Computed values

[r²SCAN] Al₄CoNiRu₂ (space group Cmmm): near-Fermi-level density of states (DOS, window half-width ≈ 0.4 eV) = 0.308 states/eV per atom, excess enthalpy over a mechanical mixture of P4/mmm RuCoAl₂ and P4/mmm RuNiAl₂ = -7.739 meV/atom
[optB88-vdW] HfS₂SnTe₂ (space group P3m1), neutral antisite Te on the S sublattice (Te_{S}) (next to 3 Hf), 24-site supercell: near-Fermi-level density of states (DOS, window half-width ≈ 0.4 eV) = 0.297 states/eV per atom
[HSE] ScHfAg4 (space group P4/mmm): near-Fermi-level density of states (DOS, window half-width ≈ 0.4 eV) = 0.294 states/eV per atom
[rVV10] S₈SnTa₂W (space group P1), substitutional P impurity at the S site (P_{S}) (site 4 of 8), sublattice concentration 1/16: near-Fermi-level density of states (DOS, window half-width ≈ 0.4 eV) = 0.322 states/eV per atom
[mBEEF] Sn2Si6C2Ge5P (space group Cm), middle pair: near-Fermi-level density of states (DOS, window half-width ≈ 0.4 eV) = 0.139 states/eV per atom
[HSE03] AgAs₂BaCu (space group P4/nmm): near-Fermi-level density of states (DOS, window half-width ≈ 0.4 eV) = 0.317 states/eV per atom
[HSE12s] Sc2Cu2Si3 (space group P21/m): near-Fermi-level density of states (DOS, window half-width ≈ 0.4 eV) = 0.219 states/eV per atom
[HSE] ordered PuAs₀.₅P₀.₅ (space group P4/mmm): near-Fermi-level density of states (DOS, window half-width ≈ 0.4 eV) = 0.510 states/eV per atom, spin polarisation near the Fermi level = 87.53 %, maximum local spin moment = 4.663 μ_B
[HISS] Nb₄Ta₃Zr (space group P4/mmm), substitutional Hf impurity at the Zr site (Hf_{Zr}), sublattice concentration 1/4: near-Fermi-level density of states (DOS, window half-width ≈ 0.4 eV) = 1.164 states/eV per atom
[WC] Al₄Mo₉Nb₃ (space group P4̄m2), neutral Mo vacancy defect (Vac_{Mo}) (site 3 of 3), 32-site supercell: near-Fermi-level density of states (DOS, window half-width ≈ 0.4 eV) = 0.700 states/eV per atom
[GGA-PBEsol] InSTi₂ (space group R3m), substitutional Se impurity at the S site (Se_{S}), sublattice concentration 1/7: near-Fermi-level density of states (DOS, window half-width ≈ 0.4 eV) = 0.734 states/eV per atom
[r²SCAN] Sc4HfTi3Ir6 (space group Cm): near-Fermi-level density of states (DOS, window half-width ≈ 0.4 eV) = 0.387 states/eV per atom, excess enthalpy over a mechanical mixture of R3̄m Sc₂Hf₂Ir₃ and R3̄m Sc₂Ti₂Ir₃ = 7.694 meV/atom